Relaxed structures from a DFT study of Cu on Si's site at the Lomer edge dislocation in Si (Fd-3m)

They can include metastable forms and reference structures, such as a clean host or a free molecule. Learned potentials proposed many of the starting structures, and made any amorphous part.

The defect in the dipole's cell (CuSi559, charge -1), relaxed in r2SCAN:
560
Lattice="19.118 -19.3038 -1.9265 19.1181 19.3038 1.9234 0 0 15.3992" pbc="T T T"
Si 17.868 -10.249 -0.083
Si 19.531 -6.198 -0.055
Si 19.199 -17.254 -0.005
Si 21.216 -15.872 -0.005
Si 17.391 -15.845 -0.007
Si 19.644 -11.753 0.002
Si 23.482 -11.765 0.02
Si 15.958 -11.634 -0.04
Si 12.158 -11.543 -0.013
Si 21.581 -10.385 0.02
Si 25.439 -10.375 0.007
Si 10.217 -10.288 -0.007
Si 14.091 -10.278 -0.02
Si 8.287 -6.473 -0.004
Si 12.139 -6.468 -0.01
Si 15.877 -6.297 -0.023
Si 23.353 -6.168 0.008
Si 27.33 -6.036 0.003
Si 31.264 -6.035 0
Si 10.21 -5.242 -0.007
Si 6.499 -5.028 -0.004
Si 13.931 -5.028 -0.014
Si 17.622 -4.791 0.019
Si 25.259 -4.751 0.006
Si 33.329 -4.742 -0.002
Si 29.297 -4.575 0.001
Si 9.006 -1.247 -0.004
Si 11.387 -1.245 -0.004
Si 5.412 -0.77 -0.002
Si 14.971 -0.757 -0.001
Si 1.54 -0.714 -0.002
Si 18.844 -0.706 0.008
Si 22.714 -0.671 0.007
Si 35.901 -0.669 -0.005
Si 26.659 -0.544 0.002
Si 31.958 -0.545 -0.003
Si 21.364 -4.787 0.056
Si 18.848 -18.598 1.92
Si 17.582 -14.49 1.919
Si 21.397 -14.505 1.923
Si 23.405 -13.156 1.937
Si 19.532 -13.117 1.922
Si 15.856 -12.965 1.889
Si 10.21 -9.008 1.918
Si 14.074 -9 1.911
Si 17.823 -8.961 1.881
Si 21.536 -8.95 1.92
Si 25.437 -8.933 1.93
Si 29.303 -8.925 1.927
Si 8.274 -7.749 1.92
Si 12.144 -7.745 1.914
Si 15.921 -7.616 1.9
Si 23.456 -7.569 1.932
Si 19.642 -7.504 1.901
Si 27.364 -7.483 1.929
Si 10.202 -3.995 1.918
Si 6.588 -3.726 1.921
Si 13.821 -3.72 1.911
Si 17.377 -3.435 1.923
Si 25.151 -3.343 1.93
Si 33.458 -3.343 1.922
Si 29.304 -3.111 1.926
Si 8.51 -2.483 1.919
Si 11.892 -2.482 1.918
Si 4.99 -2.104 1.923
Si 15.399 -2.077 1.931
Si 19.196 -2.041 1.94
Si 23.058 -2.002 1.946
Si 35.566 -2.023 1.92
Si 27.048 -1.897 1.927
Si 31.562 -1.896 1.922
Si 7.939 1.892 1.925
Si 12.444 1.899 1.925
Si 3.938 2.016 1.924
Si 16.447 2.027 1.927
Si 20.308 2.059 1.93
Si 24.105 2.1 1.929
Si 34.522 2.098 1.918
Si 27.628 2.481 1.921
Si 31.007 2.483 1.919
Si 10.191 3.113 1.926
Si 6.044 3.337 1.927
Si 14.34 3.346 1.927
Si 18.29 3.441 1.928
Si 22.119 3.464 1.929
Si 25.704 3.723 1.924
Si 32.931 3.728 1.913
Si 29.318 3.996 1.919
Si 8.251 7.484 1.929
Si 12.125 7.486 1.927
Si 16.035 7.573 1.926
Si 19.882 7.565 1.926
Si 23.622 7.625 1.924
Si 27.397 7.751 1.92
Si 10.186 8.927 1.929
Si 14.053 8.936 1.926
Si 17.956 8.957 1.925
Si 21.73 8.984 1.924
Si 25.469 9.01 1.921
Si 23.687 12.992 1.921
Si 16.106 13.137 1.925
Si 19.977 13.108 1.923
Si 18.11 14.495 1.923
Si 21.931 14.484 1.922
Si 21.222 -3.411 1.954
Si 19.197 -17.254 3.844
Si 21.216 -15.874 3.846
Si 17.388 -15.846 3.843
Si 15.91 -11.672 3.827
Si 19.631 -11.74 3.84
Si 12.139 -11.551 3.84
Si 10.204 -10.29 3.843
Si 14.063 -10.288 3.834
Si 17.796 -10.306 3.807
Si 21.549 -10.338 3.848
Si 8.282 -6.474 3.845
Si 12.127 -6.47 3.84
Si 15.84 -6.306 3.83
Si 19.533 -6.193 3.848
Si 10.203 -5.24 3.844
Si 6.496 -5.028 3.846
Si 13.91 -5.021 3.837
Si 17.585 -4.804 3.84
Si 33.332 -4.741 3.848
Si 9.007 -1.249 3.844
Si 11.389 -1.246 3.843
Si 5.413 -0.771 3.848
Si 1.54 -0.714 3.848
Si 35.901 -0.67 3.844
Si 31.958 -0.545 3.846
Si 7.549 0.54 3.849
Si 3.605 0.662 3.848
Si 34.095 0.765 3.843
Si 28.123 1.246 3.847
Si 30.506 1.249 3.843
Si 33.041 5.044 3.827
Si 29.327 5.246 3.842
Si 23.688 6.312 3.849
Si 27.402 6.473 3.845
Si 31.25 6.482 3.835
Si 21.728 10.32 3.848
Si 25.466 10.294 3.846
Si 16.035 11.734 3.85
Si 19.88 11.74 3.848
Si 23.619 11.679 3.846
Si 22.12 15.84 3.847
Si 18.29 15.866 3.847
Si 20.309 17.246 3.846
Si 23.463 -11.735 3.851
Si 25.441 -10.368 3.855
Si 23.386 -6.166 3.86
Si 27.34 -6.035 3.854
Si 31.268 -6.034 3.85
Si 21.389 -4.797 3.869
Si 25.278 -4.739 3.858
Si 29.304 -4.572 3.852
Si 14.965 -0.75 3.851
Si 18.846 -0.698 3.859
Si 22.725 -0.652 3.866
Si 26.662 -0.543 3.853
Si 12.834 0.554 3.852
Si 16.78 0.676 3.855
Si 20.657 0.72 3.859
Si 24.532 0.776 3.862
Si 10.189 4.575 3.852
Si 6.174 4.726 3.859
Si 14.215 4.744 3.852
Si 18.112 4.812 3.852
Si 21.932 4.82 3.853
Si 25.615 5.023 3.85
Si 8.228 6.036 3.854
Si 12.152 6.038 3.852
Si 16.108 6.17 3.852
Si 19.978 6.198 3.851
Si 17.955 10.348 3.85
Si 14.053 10.371 3.851
Si 12.124 11.821 3.852
Si 17.791 -8.982 5.741
Si 18.847 -18.599 5.769
Si 17.581 -14.489 5.766
Si 21.393 -14.501 5.768
Si 19.532 -13.108 5.765
Si 23.391 -13.134 5.777
Si 15.831 -12.992 5.752
Si 10.204 -9.01 5.769
Si 14.061 -9.006 5.762
Si 21.543 -8.957 5.782
Si 25.438 -8.934 5.782
Si 29.303 -8.925 5.778
Si 8.269 -7.748 5.771
Si 12.136 -7.745 5.766
Si 15.903 -7.617 5.757
Si 19.627 -7.552 5.767
Si 23.458 -7.567 5.786
Si 27.365 -7.482 5.78
Si 10.199 -3.994 5.769
Si 6.587 -3.727 5.771
Si 13.81 -3.719 5.764
Si 17.384 -3.454 5.766
Si 21.211 -3.433 5.795
Si 25.154 -3.342 5.785
Si 33.457 -3.343 5.773
Si 29.304 -3.111 5.777
Si 8.508 -2.482 5.769
Si 11.886 -2.478 5.769
Si 4.989 -2.105 5.772
Si 15.399 -2.087 5.77
Si 19.194 -2.047 5.782
Si 23.049 -2.016 5.787
Si 35.565 -2.023 5.77
Si 27.049 -1.894 5.78
Si 31.561 -1.895 5.772
Si 7.941 1.888 5.777
Si 12.437 1.905 5.773
Si 3.938 2.014 5.774
Si 16.448 2.029 5.778
Si 20.309 2.062 5.781
Si 24.105 2.101 5.788
Si 34.519 2.098 5.767
Si 27.628 2.482 5.772
Si 31.009 2.486 5.764
Si 10.188 3.115 5.776
Si 6.047 3.332 5.781
Si 14.339 3.347 5.777
Si 18.29 3.443 5.778
Si 22.12 3.466 5.78
Si 25.705 3.724 5.78
Si 32.933 3.733 5.753
Si 29.318 3.998 5.768
Si 8.25 7.485 5.779
Si 12.125 7.486 5.777
Si 16.034 7.573 5.776
Si 19.88 7.566 5.776
Si 23.618 7.625 5.774
Si 27.389 7.749 5.77
Si 10.187 8.929 5.779
Si 14.053 8.936 5.777
Si 17.954 8.957 5.775
Si 21.727 8.985 5.773
Si 25.464 9.01 5.771
Si 23.685 12.991 5.771
Si 16.107 13.137 5.775
Si 19.976 13.107 5.773
Si 18.111 14.495 5.773
Si 21.93 14.484 5.772
Si 19.198 -17.256 7.692
Si 21.217 -15.876 7.69
Si 17.388 -15.85 7.688
Si 15.897 -11.684 7.677
Si 19.627 -11.745 7.69
Si 23.457 -11.733 7.705
Si 12.135 -11.553 7.691
Si 25.436 -10.367 7.708
Si 10.202 -10.29 7.694
Si 14.058 -10.29 7.687
Si 17.782 -10.322 7.662
Si 21.54 -10.337 7.718
Si 8.279 -6.474 7.696
Si 12.122 -6.47 7.692
Si 15.83 -6.307 7.686
Si 19.518 -6.199 7.689
Si 23.379 -6.172 7.718
Si 27.336 -6.036 7.707
Si 31.265 -6.035 7.701
Si 10.199 -5.239 7.694
Si 6.494 -5.027 7.697
Si 13.903 -5.019 7.69
Si 17.575 -4.804 7.691
Si 21.379 -4.808 7.72
Si 25.271 -4.742 7.711
Si 33.33 -4.741 7.698
Si 29.3 -4.573 7.703
Si 9.005 -1.253 7.696
Si 11.386 -1.245 7.695
Si 5.413 -0.773 7.698
Si 1.539 -0.715 7.697
Si 14.959 -0.746 7.687
Si 18.846 -0.706 7.707
Si 22.708 -0.678 7.719
Si 35.899 -0.67 7.694
Si 26.659 -0.545 7.707
Si 31.955 -0.545 7.697
Si 7.549 0.536 7.699
Si 12.83 0.556 7.693
Si 3.605 0.659 7.697
Si 16.779 0.673 7.701
Si 20.653 0.715 7.706
Si 24.519 0.758 7.714
Si 34.091 0.764 7.692
Si 28.121 1.246 7.698
Si 30.506 1.251 7.691
Si 10.187 4.576 7.702
Si 6.165 4.739 7.701
Si 14.213 4.744 7.702
Si 18.111 4.813 7.703
Si 21.93 4.822 7.704
Si 25.614 5.028 7.702
Si 33.023 5.025 7.684
Si 29.32 5.242 7.694
Si 8.225 6.038 7.704
Si 12.15 6.039 7.702
Si 16.107 6.17 7.702
Si 19.976 6.199 7.702
Si 23.684 6.313 7.7
Si 27.398 6.476 7.697
Si 31.241 6.476 7.689
Si 17.954 10.348 7.7
Si 21.726 10.32 7.698
Si 25.463 10.294 7.696
Si 14.052 10.371 7.702
Si 16.034 11.734 7.7
Si 19.879 11.74 7.698
Si 23.617 11.679 7.696
Si 12.123 11.821 7.702
Si 22.118 15.84 7.697
Si 18.289 15.865 7.697
Si 20.308 17.245 7.695
Si 18.847 -18.598 9.619
Si 17.58 -14.497 9.611
Si 21.398 -14.509 9.613
Si 19.533 -13.126 9.607
Si 23.397 -13.147 9.622
Si 15.835 -12.994 9.605
Si 10.203 -9.009 9.619
Si 14.06 -9.004 9.612
Si 17.786 -8.989 9.579
Si 25.425 -8.934 9.636
Si 29.298 -8.924 9.629
Si 8.269 -7.748 9.621
Si 12.134 -7.745 9.617
Si 15.903 -7.617 9.612
Si 23.438 -7.574 9.645
Si 19.599 -7.532 9.626
Si 27.355 -7.485 9.632
Si 10.197 -3.996 9.621
Si 6.585 -3.727 9.622
Si 13.808 -3.716 9.616
Si 17.353 -3.422 9.596
Si 25.137 -3.354 9.642
Si 33.454 -3.342 9.623
Si 29.297 -3.114 9.629
Si 8.507 -2.484 9.622
Si 11.883 -2.479 9.62
Si 4.988 -2.105 9.623
Si 15.381 -2.068 9.607
Si 19.188 -2.051 9.632
Si 35.563 -2.023 9.62
Si 27.037 -1.902 9.633
Si 31.557 -1.896 9.623
Si 7.939 1.89 9.622
Si 12.443 1.9 9.624
Si 3.939 2.013 9.62
Si 16.447 2.026 9.627
Si 20.307 2.058 9.63
Si 24.104 2.101 9.632
Si 34.519 2.095 9.616
Si 27.628 2.482 9.623
Si 31.004 2.48 9.618
Si 10.19 3.113 9.626
Si 6.045 3.336 9.622
Si 14.339 3.346 9.626
Si 18.289 3.441 9.627
Si 22.117 3.464 9.629
Si 25.704 3.723 9.626
Si 32.927 3.724 9.611
Si 29.318 3.998 9.621
Si 8.246 7.486 9.63
Si 12.123 7.487 9.628
Si 16.033 7.573 9.627
Si 19.879 7.566 9.626
Si 23.617 7.626 9.625
Si 27.388 7.75 9.622
Si 10.184 8.929 9.63
Si 14.051 8.936 9.627
Si 17.953 8.958 9.626
Si 21.725 8.985 9.624
Si 25.462 9.011 9.622
Si 23.683 12.992 9.621
Si 16.106 13.137 9.625
Si 19.975 13.107 9.623
Si 18.109 14.495 9.623
Si 21.929 14.484 9.622
Si 21.516 -8.953 9.654
Si 21.177 -3.477 9.671
Si 23.023 -2.045 9.65
Si 19.198 -17.255 11.544
Si 21.216 -15.873 11.543
Si 17.39 -15.847 11.541
Si 19.638 -11.765 11.524
Si 15.909 -11.681 11.528
Si 23.458 -11.748 11.544
Si 12.148 -11.545 11.545
Si 10.211 -10.287 11.546
Si 14.078 -10.281 11.542
Si 17.808 -10.326 11.502
Si 8.278 -6.474 11.547
Si 12.121 -6.47 11.543
Si 15.831 -6.294 11.532
Si 10.198 -5.241 11.547
Si 6.493 -5.027 11.548
Si 13.898 -5.018 11.541
Si 17.551 -4.76 11.509
Si 33.325 -4.742 11.548
Si 9.005 -1.248 11.545
Si 11.386 -1.245 11.546
Si 5.412 -0.77 11.547
Si 14.969 -0.756 11.548
Si 1.539 -0.714 11.547
Si 35.9 -0.67 11.544
Si 31.957 -0.546 11.547
Si 7.547 0.54 11.548
Si 12.837 0.55 11.549
Si 3.604 0.662 11.547
Si 34.093 0.764 11.543
Si 28.121 1.244 11.548
Si 30.504 1.248 11.545
Si 6.168 4.732 11.546
Si 33.024 5.025 11.537
Si 29.324 5.246 11.547
Si 23.685 6.313 11.55
Si 27.4 6.476 11.548
Si 31.246 6.481 11.543
Si 21.725 10.321 11.549
Si 25.462 10.295 11.547
Si 19.878 11.74 11.549
Si 23.616 11.68 11.547
Si 22.117 15.84 11.547
Si 18.288 15.866 11.547
Si 20.307 17.246 11.546
Si 21.548 -10.361 11.578
Si 25.427 -10.372 11.56
Si 19.364 -6.253 11.586
Si 23.33 -6.192 11.585
Si 27.317 -6.04 11.559
Si 31.258 -6.035 11.551
Si 21.295 -4.878 11.61
Si 25.238 -4.76 11.568
Si 29.288 -4.577 11.554
Si 18.842 -0.708 11.557
Si 22.711 -0.671 11.561
Si 26.658 -0.543 11.555
Si 16.78 0.674 11.551
Si 20.651 0.713 11.554
Si 24.521 0.762 11.555
Si 10.187 4.575 11.552
Si 14.214 4.744 11.552
Si 18.111 4.811 11.552
Si 21.931 4.821 11.553
Si 25.615 5.027 11.55
Si 8.224 6.037 11.554
Si 12.15 6.038 11.552
Si 16.107 6.17 11.552
Si 19.977 6.198 11.551
Si 17.952 10.348 11.55
Si 14.049 10.372 11.552
Si 16.032 11.734 11.55
Si 12.119 11.821 11.553
Si 17.983 -8.923 13.345
Si 16.034 -7.606 13.446
Si 18.848 -18.597 13.47
Si 17.586 -14.491 13.466
Si 21.395 -14.503 13.469
Si 19.534 -13.111 13.466
Si 23.395 -13.143 13.475
Si 15.846 -12.981 13.46
Si 10.238 -9.005 13.47
Si 14.145 -8.985 13.46
Si 21.404 -9.027 13.523
Si 25.389 -8.935 13.487
Si 29.288 -8.925 13.477
Si 8.291 -7.75 13.471
Si 12.188 -7.746 13.467
Si 23.352 -7.607 13.503
Cu 19.733 -7.465 13.473
Si 27.336 -7.49 13.482
Si 10.198 -3.993 13.47
Si 6.586 -3.725 13.472
Si 13.811 -3.719 13.468
Si 17.379 -3.459 13.477
Si 21.187 -3.455 13.503
Si 25.139 -3.348 13.483
Si 33.455 -3.343 13.472
Si 29.298 -3.113 13.476
Si 8.508 -2.481 13.471
Si 11.886 -2.478 13.47
Si 4.988 -2.103 13.473
Si 15.402 -2.088 13.473
Si 19.186 -2.051 13.483
Si 23.029 -2.033 13.481
Si 35.564 -2.023 13.47
Si 27.039 -1.9 13.478
Si 31.558 -1.896 13.472
Si 7.939 1.891 13.473
Si 12.443 1.899 13.474
Si 3.938 2.015 13.472
Si 16.448 2.026 13.477
Si 20.307 2.057 13.479
Si 24.104 2.101 13.478
Si 34.521 2.097 13.467
Si 27.628 2.482 13.472
Si 31.007 2.482 13.47
Si 10.19 3.113 13.476
Si 6.044 3.337 13.474
Si 14.34 3.345 13.476
Si 18.289 3.44 13.477
Si 22.117 3.463 13.478
Si 25.703 3.723 13.474
Si 32.931 3.727 13.465
Si 29.318 3.997 13.47
Si 8.243 7.487 13.48
Si 12.122 7.487 13.478
Si 16.034 7.573 13.476
Si 19.88 7.565 13.476
Si 23.62 7.626 13.474
Si 27.393 7.752 13.472
Si 10.181 8.927 13.479
Si 14.051 8.936 13.477
Si 17.954 8.957 13.476
Si 21.728 8.985 13.474
Si 25.466 9.011 13.473
Si 23.683 12.992 13.472
Si 16.103 13.137 13.475
Si 19.974 13.108 13.473
Si 18.108 14.495 13.473
Si 21.928 14.484 13.472
Si 7.548 0.541 15.398
Si 12.839 0.55 15.399
Si 3.605 0.663 15.397
Si 16.781 0.673 15.402
Si 20.653 0.714 15.405
Si 24.522 0.764 15.402
Si 34.094 0.765 15.393
Si 28.122 1.244 15.396
Si 30.505 1.248 15.394
Si 10.188 4.575 15.401
Si 6.167 4.734 15.4
Si 14.214 4.743 15.401
Si 18.112 4.811 15.402
Si 21.931 4.82 15.402
Si 25.616 5.026 15.398
Si 33.033 5.033 15.389
Si 29.325 5.244 15.394
Si 8.226 6.036 15.403
Si 12.151 6.038 15.402
Si 16.108 6.17 15.401
Si 19.978 6.198 15.401
Si 23.686 6.312 15.399
Si 27.401 6.475 15.396
Si 31.248 6.479 15.39
Si 17.954 10.349 15.4
Si 21.731 10.321 15.398
Si 25.477 10.296 15.397
Si 14.047 10.372 15.401
Si 16.032 11.734 15.4
Si 19.882 11.74 15.398
Si 23.626 11.678 15.397
Si 12.114 11.82 15.402
Si 22.118 15.841 15.397
Si 18.288 15.866 15.397
Si 20.308 17.247 15.396
